## planar-constrained hexagonal h-GaN with 25% of the cations replaced by Y, stress-free, Ga36Y12N48 SQS supercell, one configuration
r2SCAN+rVV10 results
mean Ga charge state from Bader partitioning, positive for electron loss: 1.64 e
mean Y charge state from Bader partitioning, positive for electron loss: 1.99 e
mean N charge state from Bader partitioning, positive for electron loss: -1.73 e

## a random zinc-blende GaAs0.25P0.75 alloy
r2SCAN meta-GGA results
mean QTAIM (Bader) charge of Ga: 0.89 e
mean QTAIM (Bader) charge of As: -0.79 e
mean QTAIM (Bader) charge of P: -0.92 e

## layered hexagonal (held flat) GaN with Mg on 4.17% of the cation sites and Zr on 4.17% of the cation sites, stress-free, one quasi-random Ga44Mg2Zr2N48 cell
r2SCAN+rVV10 results
mean Ga charge state from Bader partitioning, positive for electron loss: 1.70 e
mean Mg charge state from Bader partitioning, positive for electron loss: 1.71 e
mean Zr charge state from Bader partitioning, positive for electron loss: 2.34 e
mean N charge state from Bader partitioning, positive for electron loss: -1.73 e

## Zn/Zr co-substituted GaN in the layered hexagonal phase, kept flat, with cation-site fractions of 12.5% and 12.5%, respectively, stress-free, Ga36Zn6Zr6N48 SQS supercell, one configuration
r2SCAN+rVV10 results
mean Ga charge state from Bader partitioning, positive for electron loss: 1.69 e
mean Zr charge state from Bader partitioning, positive for electron loss: 2.32 e
mean Zn charge state from Bader partitioning, positive for electron loss: 1.13 e
mean N charge state from Bader partitioning, positive for electron loss: -1.70 e

## planar-constrained hexagonal h-GaN with 4.17% of the cations replaced by B, lattice-matched in plane to wurtzite (0001), biaxially strained by -3%, one SQS supercell (Ga46B2N48)
r2SCAN+rVV10 results
mean Ga charge state from Bader partitioning, positive for electron loss: 1.65 e
mean B charge state from Bader partitioning, positive for electron loss: 2.28 e
mean N charge state from Bader partitioning, positive for electron loss: -1.68 e

## tetragonal P42/nmc phase of ZrO2 with Ga (3.12% of cation sites) and Sc (3.12% of cation sites), charge-balanced by vacancies on 1.56% of the O sublattice, stress-free, Zr30GaScO63 SQS supercell, one configuration
r2SCAN+rVV10 results
mean Ga charge state from Bader partitioning, positive for electron loss: 1.99 e
mean Zr charge state from Bader partitioning, positive for electron loss: 2.69 e
mean Sc charge state from Bader partitioning, positive for electron loss: 2.12 e
mean O charge state from Bader partitioning, positive for electron loss: -1.35 e

## Gd-doped wurtzite GaN with Gd on 8.33% of cation sites, stress-free, Ga44Gd4N48 SQS supercell, one configuration
r2SCAN+rVV10 results
mean Ga charge state from Bader partitioning, positive for electron loss: 1.65 e
mean Gd charge state from Bader partitioning, positive for electron loss: 1.91 e
mean N charge state from Bader partitioning, positive for electron loss: -1.67 e

## Y-doped wurtzite GaN with Y on 33.3% of cation sites, stress-free, Ga32Y16N48 SQS supercell, one configuration
r2SCAN+rVV10 results
mean Ga charge state from Bader partitioning, positive for electron loss: 1.61 e
mean Y charge state from Bader partitioning, positive for electron loss: 1.98 e
mean N charge state from Bader partitioning, positive for electron loss: -1.73 e